First-principles data

Within HSE06@PBE, Zn2SSe (R3m) is found to have a theoretical band gap of 2.6 eV.